Within r2SCAN meta-GGA, orthorhombic perovskite CaIrO3 is found to have a magnetic moment on the iridium atom of 0.46 μ_B.